First-principles data

* CaBe2As2 (P-3m1): HSE06 hybrid DFT computed smallest valence-to-conduction band separation at the same k-point 2.10 eV
* In2ZrS4Cl2 (C2/m): HSE06 hybrid DFT computed smallest valence-to-conduction band separation at the same k-point 2.17 eV
* LiPbF3 (R-3c): r2SCAN meta-GGA computed smallest valence-to-conduction band separation at the same k-point 4.64 eV
* Pb2InI5 (P3m1): HSE06 hybrid DFT computed smallest valence-to-conduction band separation at the same k-point 1.63 eV